First-principles data

With PBEsol, we obtain for La substituting for Ba (La_Ba) in rhombohedral barium hexafluoroiridate(IV) (space group No. 166) (1 out of 8) a near-Fermi-level density of states (DOS, window half-width ≈ 0.4 eV) of 0.664 states/eV per atom, a spin polarisation in the vicinity of the Fermi level of -51.89 %, a total spin moment per cell of 7 Bohr magnetons and a max. atomic spin moment m_s of 0.506 Bohr magnetons.